First-principles data

With HISS, we obtain for a missing gallium atom with 3 added H near the interface of amorphous Al<sub>2</sub>O<sub>3</sub> on amorphous InGaZnO<sub>4</sub> (2.2 angstroms inside the InGaZnO<sub>4</sub> (amorphous) from interface 1) (remark: one site in one model; an unsure charge correction; the passivant doesn't stay bonded at the defect; the defect moves or rebonds away from this site; its depth differs with its charge; not checked against measurements) a binding energy of 3 H relative to free atoms (positive = bound), with the Fermi level at the conduction band minimum of amorphous InGaZnO<sub>4</sub> of 9.81 eV.